Compound & Space group & Case & Method & Result \\
\hline
CuGeAsTe & R3m & - & PET-OMat-S (machine-learned potential) & G$_{VRH}$ 16.76 GPa; Young's modulus E in the Hill approximation 45.68 GPa; elastic modulus C$_{11}$ 78.55 GPa; elastic modulus C$_{12}$ 53.17 GPa; elastic modulus C$_{13}$ 36.30 GPa; elastic modulus C$_{33}$ 92.15 GPa \\
SnCu$_4$GeS$_6$ & P1 & superlattice, 1/1 stacking & PET-OMat-S+D3(BJ) (machine-learned potential) & G$_{VRH}$ 26.99 GPa; Young's modulus E in the Hill approximation 72.65 GPa; maximum zone-centre vibrational frequency of the computational cell 374.6 cm-1; isotropic Poisson ratio (VRH) 0.345; longitudinal wave velocity of the polycrystalline aggregate 4.934 km/s; transverse acoustic velocity v$_T$ in polycrystalline form 2.397 km/s \\
AlNiCoZrY & Pmm2 & superlattice, 1/1 stacking & PET-OMat-S (machine-learned potential) & G$_{VRH}$ 30.70 GPa; Young's modulus E in the Hill approximation 84.27 GPa; isotropic Poisson ratio (VRH) 0.372; longitudinal wave velocity of the polycrystalline aggregate 4.927 km/s; transverse acoustic velocity v$_T$ in polycrystalline form 2.222 km/s; Debye temperature from elastic wave velocities 288.2 K \\
Ni$_2$Pt$_2$CoFe & P-6m2 & superlattice, 1/1 stacking & EAM (force field) & G$_{VRH}$ 63.17 GPa; Young's modulus E in the Hill approximation 173.4 GPa; elastic modulus C$_{11}$ 358.5 GPa; elastic modulus C$_{12}$ 194.8 GPa; elastic modulus C$_{13}$ 140.3 GPa; elastic modulus C$_{33}$ 376.7 GPa \\
FeMoTa$_2$ & P4/mmm & - & MACE-MPA-0 (machine-learned potential) & G$_{VRH}$ 99.92 GPa; Young's modulus E in the Hill approximation 266.4 GPa; elastic modulus C$_{11}$ 473.8 GPa; elastic modulus C$_{12}$ 164.9 GPa; elastic modulus C$_{13}$ 165.2 GPa; elastic modulus C$_{33}$ 458.7 GPa \\
FeNi4 & I4/m & - & SevenNet-l3i5 (machine-learned potential) & G$_{VRH}$ 75.85 GPa; Young's modulus E in the Hill approximation 198.6 GPa; elastic modulus C$_{11}$ 250.9 GPa; elastic modulus C$_{12}$ 109.9 GPa; elastic modulus C$_{13}$ 151.3 GPa; elastic modulus C$_{33}$ 234.0 GPa \\
Y2Si3Ge3 & C2/m & 2 + 2 superlattice & MACE-MPA-0 (machine-learned potential) & G$_{VRH}$ 43.53 GPa; Young's modulus E in the Hill approximation 107.4 GPa; isotropic Poisson ratio (VRH) 0.234; longitudinal wave velocity of the polycrystalline aggregate 5.027 km/s; transverse acoustic velocity v$_T$ in polycrystalline form 2.962 km/s; Debye temperature from elastic wave velocities 359.6 K \\
FeVNb & P4/mmm & superlattice, 1/1 stacking & SevenNet-0 (machine-learned potential) & G$_{VRH}$ 37.36 GPa; Young's modulus E in the Hill approximation 105.1 GPa; isotropic Poisson ratio (VRH) 0.407; longitudinal wave velocity of the polycrystalline aggregate 5.472 km/s; transverse acoustic velocity v$_T$ in polycrystalline form 2.169 km/s; Debye temperature from elastic wave velocities 304.2 K \\
MoPdCoNiGe₂ & P4mm & 1:1 superlattice & PET-OMat-S (machine-learned potential) & G$_{VRH}$ 56.23 GPa; Young's modulus E in the Hill approximation 152.4 GPa; elastic modulus C$_{11}$ 214.8 GPa; elastic modulus C$_{12}$ 148.5 GPa; elastic modulus C$_{13}$ 145.8 GPa; elastic modulus C$_{33}$ 281.5 GPa \\
Pd4Ag2ZnHg & Pmmm & 3 + 3 superlattice & MACE-MPA-0 (machine-learned potential) & G$_{VRH}$ 35.20 GPa; Young's modulus E in the Hill approximation 95.91 GPa; isotropic Poisson ratio (VRH) 0.362; longitudinal wave velocity of the polycrystalline aggregate 3.786 km/s; transverse acoustic velocity v$_T$ in polycrystalline form 1.758 km/s; Debye temperature from elastic wave velocities 231.4 K \\
GaAuZr & P6$_3$/mmc & - & PET-OMAD-S (machine-learned potential) & G$_{VRH}$ 55.64 GPa; Young's modulus E in the Hill approximation 145.6 GPa; elastic modulus C$_{11}$ 244.3 GPa; elastic modulus C$_{12}$ 100.5 GPa; elastic modulus C$_{13}$ 96.26 GPa; elastic modulus C$_{33}$ 130.2 GPa \\
VWB4 & Pmmm & 1 + 1 superlattice & PET-MAD-S 1.6 (machine-learned potential) & G$_{VRH}$ 175.4 GPa; Young's modulus E in the Hill approximation 427.3 GPa; isotropic Poisson ratio (VRH) 0.218; longitudinal wave velocity of the polycrystalline aggregate 7.208 km/s; transverse acoustic velocity v$_T$ in polycrystalline form 4.329 km/s; Debye temperature from elastic wave velocities 706.4 K \\
MnFeCoGa & Pmm2 & 2 + 2 superlattice & PET-OMat-S (machine-learned potential) & G$_{VRH}$ 70.14 GPa; Young's modulus E in the Hill approximation 181.2 GPa; isotropic Poisson ratio (VRH) 0.292; longitudinal wave velocity of the polycrystalline aggregate 5.344 km/s; transverse acoustic velocity v$_T$ in polycrystalline form 2.897 km/s; Debye temperature from elastic wave velocities 421.6 K \\
LaRuIrAsSi & P4mm & 1 + 1 superlattice & MACE-MPA-0 (machine-learned potential) & G$_{VRH}$ 71.58 GPa; Young's modulus E in the Hill approximation 181.1 GPa; isotropic Poisson ratio (VRH) 0.265; longitudinal wave velocity of the polycrystalline aggregate 4.807 km/s; transverse acoustic velocity v$_T$ in polycrystalline form 2.717 km/s; Debye temperature from elastic wave velocities 341.2 K \\
Ni$_3$CoS$_4$ & P-43m & - & DFT-PBEsol & G$_{VRH}$ 27.54 GPa; Young's modulus E in the Hill approximation 71.79 GPa; elastic modulus C$_{11}$ 116.3 GPa; elastic modulus C$_{12}$ 33.09 GPa; elastic modulus C$_{44}$ 20.77 GPa; maximum zone-centre vibrational frequency of the computational cell 364.9 cm-1 \\
BiHfSb & Pma2 & superlattice, 2/2 stacking & DFT-PBEsol & G$_{VRH}$ 33.63 GPa; Young's modulus E in the Hill approximation 89.43 GPa; isotropic Poisson ratio (VRH) 0.330; longitudinal wave velocity of the polycrystalline aggregate 3.423 km/s; transverse acoustic velocity v$_T$ in polycrystalline form 1.726 km/s; Debye temperature from elastic wave velocities 197.1 K \\